First-principles data

compound, space group, theory, density of states within about 0.2 eV of the Fermi level [states/eV per atom], mean Fermi velocity [10⁵ m/s]
TlIn, R-3m, MS2, 0.436, 12.67